Q: What does r²SCAN+rVV10 give for B1-phase ZnO with Mg occupying 8.33% of cation sites (stress-free, one quasi-random Zn44Mg4O48 cell) (remark: this method missed its lab check)?
A: The energy relative to the wurtzite phase is 118.3 meV per formula unit.

Q: What does DFT-r2SCAN give for a vacancy of Ti in amorphous Ti42Si8N50 (mean over sites) (remark: not checked against measurements; a learned potential made the glass; other atoms move most in some hops; sites were chosen for an easy hop of the host's atom)?
A: The E<sub>m</sub> (adjacent Ti atom into the vacancy) is 1.04 eV.